Simulation summary

Formula, Space group, System, Theory, Remark, Result
otherwise hydrogen-covered silicon (110) face, -, "band of the Si-H stretch of SiH2 bonded to Ge and Si (2 modes per cell) at the reacting site after the step Si2H6(g) → Si2H5* + H* (at two bonded surface atoms (bare Si and bare Ge)), cell area 1.3 nm²", r2SCAN+rVV10, the product may have lower forms, mean harmonic wavenumber weighted by IR intensity 2174 cm⁻¹; anharmonic wavenumber estimated from a Morse potential 2096 cm⁻¹; ω_harm (D in place of H) 1563 cm⁻¹
aqueous reaction H2O + H16GeO2Si9 (SMILES [OH][Ge]1([OH])[SiH]2[SiH2][SiH]3[SiH2][SiH]([SiH2]2)[SiH2][SiH]1[SiH2]3) → H18GeO3Si9 (SMILES [OH][Ge]([OH])([OH])[SiH]1[SiH2][SiH]2[SiH2][SiH2][SiH2][SiH]([SiH2]2)[SiH2]1), -, "1 M in pure H2O, no dissociation, no explicit solvent waters", PBE0-D3(BJ)/SMD//B3LYP-D4, checked against only a few measurements, free-energy change ΔG from reactants to products at 25 °C 17.7 kJ/mol
HfF4(-111), -, "reaction Hf(Me2amd)2* + 2 F* → Hf vacancy + HfF2(Me2amd)2(g) (Me2amd = N,N'-dimethylacetamidinate) at a top Hf atom (originally bonded to 6 F), 1.78 nm² surface cell", rev-vdW-DF2//r2SCAN+rVV10, not checked against measurements, desorption energy of the volatile etch product 3.43 eV
"single S atom on suspended monolayer h-BN with a tetravacancy formed by removing one N and its three nearest neighbours, its 6 edge atoms substituted by O", -, at the transition state for permeation, r2SCAN+rVV10, a lower path may be missing, sheet deformation energy 0.16 eV; total spin magnetic moment 2 μ_B
Mn substituting for Ni at the Σ3 (111)[1-10] symmetric tilt grain boundary in fluorite NiSi2, -, "substituting for Ni 2.1 Å from the boundary plane, one solute atom per 0.88 nm²", r²SCAN, not checked against measurements, "solute binding energy relative to a substitutional site in bulk NiSi2, negative if bound 1.52 eV"
cleavage of the Ga–Sb bond by H3PO4 in water for the GaCl2(H2O)-SbH2 cluster model of GaSb, -, "3 additional explicit waters, etchant concentration 1 mol/L, via initial coordination of the entering group to the metal", r2SCAN-D4/SMD//B3LYP-D4, "this method missed its lab check; the metal has fewer neighbors than in many solids, so may react far more easily than its film; the metal may hold too few waters; ωB97M-V's barriers on metals are below measured ones", "ΔG‡(25 °C, largest rise from reactants or any earlier minimum) 78.9 kJ/mol; log10 of the per-bond transition state theory rate in s⁻¹ at 25 °C in 1 M etchant -1.0"
nickel monosilicide, "Pnma, no. 62", "random distribution of interstitial carbon, c = 12.0/100 per lattice site, initialized at the position found in a DFT site search", LDA on PBEsol geometries, "the interstitials may not be on their most stable site; a cell changed shape, which a film might not allow; not fully relaxed", change in energy per interstitial if begun instead on the site that a learned potential chose 0.04 eV
"Br-covered (11.5 per nm²) rearranged C54-TiSi2(001), starting from the bare surface", -, "reaction 1/2 Br2(g) → Br(surface), 1.57 nm² surface cell", RPBE//r2SCAN+rVV10, "not checked against measurements; a rebuilt layer, which a real surface needn't reach", "mean energy of reaction for building up this coverage from zero -1.27 eV; incremental reaction energy, averaged from 7.7 per nm² up to this coverage -0.79 eV"